Simulation summary

rev-vdW-DF2 gives CNH bound to the Si-terminated (210) face of HfSi (unit cell with b < c < a) a net Bader charge on the adsorbate of -1.61 e, a work function change on adsorption (one adsorbate per 1.07 nm²) of -0.13 eV and a highest harmonic wavenumber of the adsorbate of 3301 cm-1. r2SCAN+rVV10 predicts that GeCl4 on clean NiSi(010) (Pnma setting, b the shortest axis) (non-dissociative adsorption, θ = 0.89 nm⁻²) (remark: partly dissociated, with a bond stretched by over 18%; the thin slab distorts; the surface is metastable, as it has a lower form; at best metastable, as a reacted form is lower in r2SCAN+rVV10) has a net Bader charge on the adsorbate of -1.19 e and a work function change on adsorption of 0.45 eV. r2SCAN+rVV10 gives pyridine adsorbed on bare Ge(100), with buckled dimers (p(2×2)) (coverage 0.78 per nm², intact) a net Bader charge on the adsorbate of 0.07 e and a vacuum level shift on adsorption of -1.17 eV. r2SCAN+rVV10 gives N2 adsorbate on the clean (0001) surface of ruthenium (non-dissociative adsorption, θ = 0.99 nm⁻²) a net Bader charge on the adsorbate of -0.23 e and a work function change on adsorption of 0.01 eV. r2SCAN+rVV10 gives trisilylamine adsorbed on bare cubic TaN(100), distorted (non-dissociative adsorption, θ = 0.65 nm⁻²) (remark: the thin slab distorts; the surface is metastable, as it has a lower form; at best metastable, as a reacted form is lower in r2SCAN+rVV10; a bond of the surface opens) a net Bader charge on the adsorbate of 0.33 e and a work function change on adsorption of 0.16 eV. rev-vdW-DF2 predicts that MoO(OH) adsorbed on Si-terminated Mo5Si3(110) has a net Bader charge on the adsorbate of -0.62 e, a work function change on adsorption (one adsorbate per 1.01 nm²) of -0.08 eV and a highest harmonic wavenumber of the adsorbate of 3661 cm-1. rev-vdW-DF2 gives Ti(N(CH3)2)Cp(NH) adsorbed on N/Ti-terminated TiN(100) a net Bader charge on the adsorbate of -0.38 e, a work function change on adsorption (one adsorbate per 1.34 nm²) of -0.09 eV and a highest harmonic wavenumber of the adsorbate of 3408 cm-1. r2SCAN+rVV10 gives MoF6 adsorbate on a fluorinated m-HfO2(-111) slab, 18.3 F atoms/nm² (non-dissociative adsorption, θ = 0.76 nm⁻²) (remark: the surface is metastable, as it has a lower form; a bond of the surface opens) a net Bader charge on the adsorbate of 0.02 e and a vacuum level shift on adsorption of -0.58 eV.